Computed values

1. a single Ru adatom on Ru(0001) with Zr in a quarter of its top layer: RPBE (remark: the same calculation in r2SCAN+rVV10 missed its lab check on metal adatoms; the added element's arrangement is assumed) adsorption energy from the free atom (negative if bound) -5.353 eV
2. single Mo adatom on 1 ML pseudomorphic Nb/Ta(110): GGA-PBEsol (remark: the same calculation in r2SCAN+rVV10 missed its lab check on metal adatoms; the added element's arrangement is assumed) adsorption energy from the free atom (negative if bound) -5.386 eV
3. one Mo atom adsorbed on two Cu monolayers grown pseudomorphically on Ir(111): GGA-PBEsol (remark: the same calculation in r2SCAN+rVV10 missed its lab check on metal adatoms; the adatom is metastable, as it's lower once it enters or rearranges the surface; functionals disagree on its spin; the added element's arrangement is assumed) adsorption energy from the free atom (negative if bound) -3.261 eV
4. single P adatom on monolayer MoS₂: HSE06+D3(BJ)//r2SCAN+rVV10 (remark: not checked against measurements) adsorption energy from the free atom (negative if bound) -0.873 eV
5. a single Ru adatom on Mo(211): r2SCAN+rVV10 (remark: this method missed its lab check on metal adatoms; the program warned about an electronic state; the slab's magnetism may be an artefact) adsorption energy from the free atom (negative if bound) -6.278 eV
6. single Ru adatom on Si-substituted Cu(100) (Si in 1/4 of the top layer): GGA-PBEsol (remark: the same calculation in r2SCAN+rVV10 missed its lab check on metal adatoms; the adatom is metastable, as it's lower once it enters or rearranges the surface; functionals disagree on its spin; the added element's arrangement is assumed) adsorption energy from the free atom (negative if bound) -5.307 eV
7. a single Mo adatom on one layer of pseudomorphic Nb on W(110): RPBE (remark: the same calculation in r2SCAN+rVV10 missed its lab check on metal adatoms; the added element's arrangement is assumed) adsorption energy from the free atom (negative if bound) -3.906 eV
8. one B adatom on pristine θ-TaN(0001) with Ta termination: r2SCAN+rVV10 (remark: not checked against measurements; the program warned about an electronic state; the slab's magnetism may be an artefact) adsorption energy from the free atom (negative if bound) -6.323 eV